Calculated properties

1. SnGeSe4 (P-42c): r2SCAN+rVV10 frequency of the highest phonon mode 311 cm⁻¹, frequency of the highest longitudinal optical (LO) mode at the Γ point 311 cm⁻¹, first moment of the normalized phonon density of states 147 cm⁻¹, Debye temperature θD from the average phonon frequency 282 K, widest phononic band gap 36 cm⁻¹, zero-point energy correction 27.4 meV atom⁻¹